Calculated properties

| Formula | Symmetry | Method | Result |
|---|---|---|---|
| LiAlSi | P4/nmm | isotropic Eliashberg theory in PBEsol | Tc (isotropic Migdal–Eliashberg) 0.2 K |
| barium metaniobate (BaNb₂O₆) | R3m | r2SCAN, for one domain at 0 K | magnitude of d33 along [001] 24.5 pC/N |
| MoMnRh₂ | P4/mmm | r²SCAN | formation energy per atom -0.3 eV atom⁻¹ |
| ScAlCO | R3̄m | HSE | formation energy per atom -1.8 eV atom⁻¹ |